{"formula": "(101̄0)-oriented ScRh₄Ga₃ surface", "sg": "No. 166", "case": "5.0 Å thick", "xc": "HSEsol", "vacuum work function [eV]": 4.4}
{"formula": "(110)-oriented Ca₂MgAu surface", "sg": "No. 123", "case": "5.1 Å thick", "xc": "SG4", "vacuum work function [eV]": 2.6}